Li2Ti6O13 (C2/m), at 300 K | DFT-r2SCAN | lattice thermal conductivity (a): 3.3 W/(m K) | lattice thermal conductivity (b): 6.2 W/(m K) | lattice thermal conductivity (c): 5.2 W/(m K)
olivine-type InLiGeO4 | DFT-r2SCAN | highest phonon frequency: 854 cm-1 | highest longitudinal phonon frequency at gamma: 854 cm-1 | mean phonon frequency: 371 cm-1 | Debye temperature of the mean phonon frequency: 711 K | widest phonon gap: 66 cm-1 | zero point energy: 68.9 meV/atom
ordered Ge0.25Si0.75 (P-4m2) | DFT-r2SCAN | percent change of axes for 1 percent of volume (a): 0.34 | percent change of axes for 1 percent of volume (c): 0.33
K2CaMgSb2 (P-4m2) | r²SCAN+rVV10 | rms displacement at 298 K (K, c): 0.149 Å | rms displacement at 298 K (K, perpendicular to c): 0.172 Å | rms displacement at 298 K (Ca, c): 0.130 Å | rms displacement at 298 K (Ca, perpendicular to c): 0.108 Å | rms displacement at 298 K (Mg, c): 0.140 Å | rms displacement at 298 K (Mg, perpendicular to c): 0.117 Å
V3LaO9 (P2_1/m) | DFT-r2SCAN (remark: without LO-TO splitting) | highest zone-center phonon frequency: 994 cm⁻¹
AlScBa2Se5 (Cmc2_1), T = 600 K | r²SCAN+rVV10 | median free path (heat carriers): 10 nm | median speed (heat carriers): 1.8 km/s | median lifetime (heat carriers): 5.1 ps
SrPd5Ge2 (Immm) | DFT-r2SCAN | root mean square Fermi speed: 0.54 ×10⁶ m/s | coupling weighted logarithmic mean phonon energy: 11 meV | coupling weighted root mean square phonon energy: 14 meV | lambda times mean square phonon energy: 74 meV² | phonon energy below which half of lambda lies: 9.9 meV | highest phonon energy: 31 meV
NiB4O7 (Cmcm) | r²SCAN+U | rms displacement along one axis at 0 K (Ni): 0.037 Å | rms displacement along one axis at 0 K (B): 0.048 Å | rms displacement along one axis at 0 K (O): 0.047 Å
Na2Ge3P3 (C2/m), T = 300 K | DFT-r2SCAN | frequency below which heat is carried in 100 nm grains (50%): 56 cm-1 | frequency below which heat is carried in 100 nm grains (90%): 150 cm-1
MgBi2Se4 (R-3m), T = 300 K | r²SCAN+rVV10 | lattice thermal conductivity: 2.0 W/(m K) | isotopically pure lattice thermal conductivity: 2.0 W/(m K) | lattice thermal conductivity in 100 nm grains: 1.4 W/(m K) | lattice thermal diffusivity: 1.3 mm²/s | isochoric heat capacity: 1.50 MJ/(m³ K) | heat capacity weighted anharmonic linewidth percent of frequency: 3.6
YP3O9 (C222_1) | DFT-r2SCAN | isochoric specific heat at 298 K: 0.623 J/(g K)
Cu2O3H3Cl (P2_1/m), T = 300 K | r²SCAN+rVV10 | lattice thermal conductivity (b): 7.7 W/(m K)
GeB4O7 (Pmn2_1) | DFT-r2SCAN (remark: signs depend on the cell's orientation) | piezoelectric stress coefficient (e15): 0.38 C/m² | piezoelectric stress coefficient (e24): 0.81 C/m² | piezoelectric stress coefficient (e31): 0.46 C/m² | piezoelectric stress coefficient (e32): 0.90 C/m² | piezoelectric stress coefficient (e33): 0.36 C/m²
Bi2PdRuZr2 (I-42d) | DFT-r2SCAN | isochoric specific heat at 298 K: 0.177 J/(g K)
RuCaO4 (I4_1/amd), T = 300 K | DFT-r2SCAN | frequency below which heat is carried in 100 nm grains (50%): 66 cm-1 | frequency below which heat is carried in 100 nm grains (90%): 189 cm-1
MnLaOSe2 (C2/m) | DFT-r2SCAN | volume: 19.6 Å³ per atom
HgCu2O4 (I4_1/a) | HSE06 with spin–orbit coupling | undoped conductivity over relaxation time (900 K): 0.00076 ×10¹⁸ per Ω m s
AlNiCoSc2 (Imm2) | DFT-r2SCAN | superconducting temperature at other mu star (0.10): 0.97 K | superconducting temperature at other mu star (0.16): 0.14 K
RbAu(IO3)4 (C2), at 300 K | DFT-r2SCAN | median free path (heat carriers): 12 nm | median speed (heat carriers): 1.6 km/s | median lifetime (heat carriers): 6.9 ps
Cu2Lu2O5 (Pna2_1) | DFT-r2SCAN | net magnetic moment: 0.00 μB per atom
CrB-type VB | DFT-r2SCAN | rms displacement at 298 K (V, a): 0.046 Å | rms displacement at 298 K (V, b): 0.044 Å | rms displacement at 298 K (V, c): 0.044 Å | rms displacement at 298 K (B, a): 0.058 Å | rms displacement at 298 K (B, b): 0.059 Å | rms displacement at 298 K (B, c): 0.054 Å
hexagonal Dy2O3, free holes | DFT-HSE06 | Seebeck coefficient at 900 K (doping 1e+18 per cm³): 792 μV/K | Seebeck coefficient at 900 K (doping 1e+19 per cm³): 594 μV/K | Seebeck coefficient at 900 K (doping 1e+20 per cm³): 400 μV/K | Seebeck coefficient at 900 K (doping 1e+21 per cm³): 232 μV/K
Ni4CaB (P6/mmm) | DFT-r2SCAN | highest mode slope: 5.7 cm-1/GPa | highest mode Gruneisen parameter: 1.32 | least Gruneisen parameter of modes from 50 cm-1: 0.1 | bulk modulus: 149 GPa
VTlO3 (Pbcm), conduction electrons | r²SCAN with spin–orbit coupling (remark: The electrons are so heavy that they may hop rather than move in bands, which the calculation assumes) | Seebeck coefficient at 300 K (doping 1e+18 per cm³): -735 μV/K | Seebeck coefficient at 300 K (doping 1e+19 per cm³): -537 μV/K | Seebeck coefficient at 300 K (doping 1e+20 per cm³): -341 μV/K | Seebeck coefficient at 300 K (doping 1e+21 per cm³): -161 μV/K
SnAg4P10 (R3m), free holes | HSE06 with spin–orbit coupling | Seebeck coefficient at 900 K (doping 1e+18 per cm³): -30 μV/K | Seebeck coefficient at 900 K (doping 1e+19 per cm³): 12 μV/K | Seebeck coefficient at 900 K (doping 1e+20 per cm³): 131 μV/K
Tm2S3 (R-3c), at 300 K | DFT-r2SCAN | lattice thermal conductivity within one 100 nm grain (a): 2.9 W/(m K) | lattice thermal conductivity within one 100 nm grain (b): 2.9 W/(m K) | lattice thermal conductivity within one 100 nm grain (c): 3.5 W/(m K)
Nb2MgBa3O9 (P-3m1), free holes | HSE06 with spin–orbit coupling | Seebeck coefficient at 900 K (doping 1e+18 per cm³): 837 μV/K | Seebeck coefficient at 900 K (doping 1e+19 per cm³): 639 μV/K | Seebeck coefficient at 900 K (doping 1e+20 per cm³): 441 μV/K | Seebeck coefficient at 900 K (doping 1e+21 per cm³): 242 μV/K
CdSnF6 (R-3) | DFT-r2SCAN | mean on site force constant (Cd): 168 N/m | mean on site force constant (Sn): 566 N/m | mean on site force constant (F): 132 N/m
Sc2Se3 (P2_1/m) | r²SCAN+rVV10 | rms displacement along one axis at 298 K (Sc): 0.096 Å | rms displacement along one axis at 298 K (Se): 0.093 Å
cubic GeTe | r²SCAN with spin–orbit coupling (remark: The undoped crystal's own electrons and holes change the coefficient by 10 μV/K or more up to 10¹⁸ per cm³ at 300 K, up to 10¹⁹ at 600 K and up to 10²⁰ at 900 K, and the second set's often at heavier doping and lower temperature too. Those values hang on the gap, and on giving electrons and holes the same relaxation time. r2SCAN can close a real gap. HSE06 gives these bands a gap of 0.29 eV) | undoped carriers of each sign (300 K): 1.1e+18 per cm³ | undoped carriers of each sign (600 K): 1.1e+19 per cm³ | undoped carriers of each sign (900 K): 4.5e+19 per cm³
Zn2YbP2 (P-3m1) | DFT-r2SCAN | mean phonon frequency: 180 cm-1 | Debye temperature of the mean phonon frequency: 346 K | widest phonon gap: 47 cm-1 | zero point energy: 33.5 meV/atom | isochoric specific heat at 298 K: 0.316 J/(g K)
Mo2BiAgO8 (I-4) | DFT-r2SCAN | vibrational free energy (50 K): 62 meV/atom | vibrational free energy (100 K): 59 meV/atom | vibrational free energy (200 K): 44 meV/atom | vibrational free energy (298 K): 22 meV/atom | vibrational free energy (600 K): -83 meV/atom | vibrational free energy (1000 K): -277 meV/atom